Computed values

formula, space group, system, theory, remark, result
HfTi2Nb3N6, C2/m, -, SevenNet-0 (machine-learned potential), -, lowest optical phonon at the zone centre (negative if imaginary) 31.20 cm⁻¹
ZrNF, "F-43m, cubic", -, PBEsol, -, lowest optical phonon at the zone centre (negative if imaginary) 258.7 cm⁻¹; mean electronic relative permittivity 6.832
rutile SnO2, P42/mnm, "-3% uniaxial strain along [001], other dimensions held", PBEsol, doubtful, lowest optical phonon at the zone centre (negative if imaginary) 70.83 cm⁻¹
Mo2NiCo, "P3m1, trigonal", -, MACE-MPA-0 (machine-learned potential), -, lowest optical phonon at the zone centre (negative if imaginary) 32.19 cm⁻¹
In2Ga2PAs3, "Pm, monoclinic", -, PBEsol, -, lowest optical phonon at the zone centre (negative if imaginary) 45.83 cm⁻¹
NbSe2, -, "sheet, on the lattice of NbS2", PBEsol, -, lowest optical phonon at the zone centre (negative if imaginary) 131.2 cm⁻¹
Heusler YAu2In, Fm-3m, -, MACE-MPA-0 (machine-learned potential), -, lowest optical phonon at the zone centre (negative if imaginary) 59.64 cm⁻¹
C11b TaNi2, -, at 10 GPa, EAM (force field), doubtful: it relaxed to a cell whose proportions differ from the given one's by over 8%, lowest optical phonon at the zone centre (negative if imaginary) 187.9 cm⁻¹
In3GaSe3S, P3m1, -, LDA, -, lowest optical phonon at the zone centre (negative if imaginary) 19.30 cm⁻¹
Sn2GeSi, "P-4m2, tetragonal", +1% biaxial strain in the (001) plane, MACE-MPA-0 (machine-learned potential), -, lowest optical phonon at the zone centre (negative if imaginary) 66.22 cm⁻¹
hexagonal-diamond Ge, -, -0.75% uniaxial strain along [11-20], PBEsol, -, lowest optical phonon at the zone centre (negative if imaginary) 41.55 cm⁻¹
FePt3Si4, R3, -, SevenNet-l3i5 (machine-learned potential), -, lowest optical phonon at the zone centre (negative if imaginary) 71.28 cm⁻¹